First-principles data

We ran r2SCAN on the (101) surface of TbMgSn intermetallic (space group I4/mmm) (top layer Mg, then Tb) and found that its workfunction is 3.59 eV. When a Ca₂FeO₃Cl(102) slab (space group P4/nmm) (top layer O, then Fe, Ca, O and O) is calculated with r2SCAN+U, the on-site magnetic moment μ of the outermost Fe atoms is 3.66 μB. We ran r2SCAN on a dilute V dopant in D019 WCo₃ (remark: it replaces W; with a chemical potential of 0.0 eV for the replaced atom) and found that its enthalpy of dissolution of the solute from its elemental form is -0.38 eV. When V_As in arsenopyrite (iron arsenic sulfide) is calculated with r2SCAN with HSE06 band edges (remark: further charges may be stable), the full width at half maximum of the emission band at room temperature for hole capture at charge -1 is 0.26 eV. We ran r2SCAN+U on V_O (q = 0) in ferrous pyrophosphate (Fe₂P₂O₇) (space group P-1) (site 1a at 0 0 0, O-rich) and found that its formation energy E_f is 4.17 eV. When V_Zn in indium gallium zinc oxide (ZnInGaO₄) (space group Cmcm) (in the growth that favours it most) is calculated with r2SCAN with HSE06 band edges, the charge-state +2 formation energy (E_F at the VB maximum) is 2.99 eV, the charge-state +1 formation energy (E_F at the VB maximum) is 3.58 eV, the charge-state 0 formation energy (E_F at the VB maximum) is 3.53 eV, the charge-state -1 formation energy (E_F at the VB maximum) is 4.81 eV and the charge-state -2 formation energy (E_F at the VB maximum) is 6.54 eV. When Mg_Sc in half-Heusler ScAuSn (space group F-43m) (in the growth that favours it most) is calculated with r2SCAN with HSE06 band edges, the formation energy with the Fermi level at midgap is 0.07 eV. When Y on La's site next to interstitial O in hexagonal La2O3 (space group P-3m1) is calculated with PBE0 (remark: the host may rearrange around O_i(+2)), the binding energy of the complex (positive = bound) for Y_La (q = 0) + Oᵢ (q = +2) -> (Y_La-Oᵢ) (q = +2) is 0.78 eV.